Calculated properties

With isotropic Eliashberg theory in PBEsol, we obtain for Ca₂C (space group C2/m) an isotropic Eliashberg Tc of 0.0 K.

Calculations on Na₂BaMgBi₂ (space group Pmc2₁) with HSE06 hybrid DFT yield a calculated Eg of 0.71 eV.

Experiment gives K2Hg3Se4 (orthorhombic, Pbcn) a density of 6.42 g/cm³ (153 K, X-ray density). With r2SCAN+rVV10, we obtain for K₂Hg₃Se₄ (space group Ibam) a volumetric mass density of 6.34 g/cm^3, a ΔE vs. competing phases of 10 meV atom⁻¹ and a cohesive energy (E_coh) of 2.34 eV atom⁻¹.

With r2SCAN meta-GGA, we obtain for Mg₆SbAsN₂ (space group Fm-3m) a low-frequency dielectric constant of 30.1.

With r2SCAN+rVV10, we obtain for Th2Pd2P (space group I4/mmm) a net magnetization of 0.00 μB/atom.

Calculations on Rb2TlSn3F9 (space group P31m) with GGA-PBEsol yield a formation energy from the elements of -2.26 eV atom⁻¹.

Calculations on PtGeSe (space group Pca21) (temperature: 300) with Boltzmann equation in PET-MAD, on a structure that the potential relaxed and DFT didn't yield a relative coherence contribution to the lattice thermal conductivity at room temperature (BTE, machine-learned potential) of 0.0 %, a τ_4ph⁻¹/τ_tot⁻¹ for heat-carrying phonons at room temperature (machine-learned potential, Boltzmann equation) of 2 % and a MLIP-BTE mean free path Λ50 at 50% thermal conductivity accumulation at room temperature of 111.8 nm.

Calculations on Nb₃GeH (space group P4₂/mmc) with r2SCAN meta-GGA yield a formation energy from the elements of -0.34 eV atom⁻¹.

Calculations on ScCoAl₅ (space group P4/mmm) with GGA-PBE yield a net magnetization of 0.00 μB/atom.

With r2SCAN meta-GGA, we obtain for AgTl₂Bi₂ (space group Amm2) a cell volume per atom of 29.1 Å³ per atom.

Calculations on Gd₂SnO₂I₄ (space group I4/mmm) with r2SCAN+rVV10 yield a cell volume per atom of 28.1 Å³ per atom.

With r2SCAN meta-GGA, we obtain for Li₄Pd₃Bi₃ (space group I-4m2) a net magnetization of 0.00 μB/atom.

With PBEsol, harmonic, we obtain for UMoB₄ (space group P6/mmm) a lowest non-acoustic phonon frequency at Γ using the PBEsol functional (negative values denote imaginary modes) of 154 cm^-1, a highest zone-centre vibrational frequency in PBEsol neglecting LO–TO splitting of 817 cm^-1, a minimum phonon wavenumber over wave vectors that double the unit cell (DFT-PBEsol, negative when imaginary) of 80 cm^-1, a most negative imaginary-mode wavenumber calculated with the PBEsol functional (0 if none) of 0 cm^-1, a PBEsol highest phonon frequency ω_max of 861 cm^-1 and a PBEsol mean phonon frequency ⟨ω⟩ of 464 cm^-1.

With r2SCAN meta-GGA, we obtain for TiGa₂Si (space group I4/mmm) a net magnetization of 0.00 μB/atom.

Calculations on Ti₃TaC₂N₂ (space group R-3m) with r2SCAN+rVV10 yield a formation energy from the elements of -1.46 eV atom⁻¹.

Calculations on RuPtBe2 (space group Fm-3m) with a learned potential, on a structure that the potential relaxed and DFT didn't yield a volume of the MLFF-optimized structure without DFT optimization of 10.77 Å³ per atom, a formation energy from a machine-learning potential on its own relaxed structure without DFT relaxation of -0.510 eV atom⁻¹ and a MLIP energy above competing phases (MLIP-relaxed structure, no DFT relaxation) of 59 meV atom⁻¹.